Computed values

Ba2MgAu in Amm2 | r2SCAN meta-GGA | N(E) within ~0.2 eV of EF: 0.754 states/eV per atom | mean magnitude of the group velocity on the Fermi surface: 3.505 10⁵ m/s | free-carrier plasma energy averaged over all directions: 2.823 eV | direction-averaged ρλ: 26.05 10⁻¹⁶ Ω m²
layered LiMoO2 in R-3m, P = 4 GPa | r2SCAN meta-GGA | N(E) within ~0.2 eV of EF: 0.232 states/eV per atom | mean magnitude of the group velocity on the Fermi surface: 6.834 10⁵ m/s
Nb7Ir in I4/mmm, on the lattice of V7Ir | HSE06 hybrid DFT | N(E) within ~0.2 eV of EF: 0.493 states/eV per atom
Pd2Tl3 in P-3m1, -2.4% biaxial strain in the (10-10) plane, other dimensions held | TM | N(E) within ~0.2 eV of EF: 0.277 states/eV per atom | energy relative to the unstrained structure: 17.37 meV/atom | mean biaxial stress (tension positive): -5.640 GPa
Ti5Mo in P4/mmm | BLYP | N(E) within ~0.2 eV of EF: 2.127 states/eV per atom
VPt3 in Pm-3m, +2% uniaxial strain along [111], other dimensions held | r2SCAN meta-GGA | N(E) within ~0.2 eV of EF: 0.934 states/eV per atom | spin polarization around the Fermi energy: 59.16 % | largest local magnetic moment (spin contribution): 1.756 μ_B | energy relative to the unstrained structure: 7.731 meV/atom | uniaxial stress (tension positive): 8.052 GPa; vs expt.: unstrained VPt3 (phase not stated): ordered moment = 1 μB (for V, 1.7 K, atomically ordered)
WRu2Si in P4/mmm | BEEF-vdW | N(E) within ~0.2 eV of EF: 0.589 states/eV per atom | mean magnitude of the group velocity on the Fermi surface: 5.119 10⁵ m/s
NbZr3Ga2 in Fmm2 | SCAN (remark: doubtful: the average over energy may be far from the value at the Fermi level itself, and can even change the other way) | N(E) within ~0.2 eV of EF: 0.720 states/eV per atom
Rh2Al3 in P-3m1 | r²SCAN+rVV10 | N(E) within ~0.2 eV of EF: 0.548 states/eV per atom
MoCu2Ni in P4/mmm | BLYP | N(E) within ~0.2 eV of EF: 1.498 states/eV per atom | mean magnitude of the group velocity on the Fermi surface: 2.460 10⁵ m/s
BaCd4La in F-43m | HSE12 | N(E) within ~0.2 eV of EF: 0.557 states/eV per atom
Sc3C in R-3c | r²SCAN+rVV10 | N(E) within ~0.2 eV of EF: 1.308 states/eV per atom
TaPt2 in I4/mmm | MS-PBEl | N(E) within ~0.2 eV of EF: 0.395 states/eV per atom | mean magnitude of the group velocity on the Fermi surface: 5.238 10⁵ m/s
CaCu4In in F-43m | LDA (VWN) | N(E) within ~0.2 eV of EF: 0.473 states/eV per atom
Ta5Al in Cmmm | HSE06 hybrid DFT | N(E) within ~0.2 eV of EF: 0.778 states/eV per atom
BaCaIr2Ge6 in Amm2, P = 12 GPa | r2SCAN meta-GGA | N(E) within ~0.2 eV of EF: 0.331 states/eV per atom
La2Rh2AlSi in P4mm | AM05 | N(E) within ~0.2 eV of EF: 0.457 states/eV per atom
Au3In in P63/mmc | DFT-LDA | N(E) within ~0.2 eV of EF: 0.343 states/eV per atom
HfZnIn2 in P4/mmm | WC | N(E) within ~0.2 eV of EF: 0.340 states/eV per atom | G_VRH: 53.44 GPa | Young's modulus E in the Hill approximation: 136.1 GPa | elastic constant C11: 166.7 GPa | elastic constant C12: 67.33 GPa | elastic constant C13: 67.93 GPa
Heusler HfCo2Sn in Fm-3m | vdW-DF-cx | N(E) within ~0.2 eV of EF: 0.535 states/eV per atom | mean magnitude of the group velocity on the Fermi surface: 2.558 10⁵ m/s | spin polarization around the Fermi energy: -13.48 % | largest local magnetic moment (spin contribution): 1.000 μ_B
BaPdAlSi2 in I4mm | WC | N(E) within ~0.2 eV of EF: 0.326 states/eV per atom
TiCoCuAl in Pmmm | r2SCAN meta-GGA | N(E) within ~0.2 eV of EF: 0.722 states/eV per atom | mean magnitude of the group velocity on the Fermi surface: 3.426 10⁵ m/s
HfTa3CN3 in P3m1 | optB88-vdW | N(E) within ~0.2 eV of EF: 0.373 states/eV per atom
WAs2 in C2/m, +3% uniaxial strain along [010] | MS2 | N(E) within ~0.2 eV of EF: 0.425 states/eV per atom